- SnPt$_6$V (P4/mmm): r²SCAN density of electronic states at ε$_F$ 0.50 per eV per atom
- NiCu2Zn (I-4m2): r²SCAN density of electronic states at ε$_F$ 0.30 per eV per atom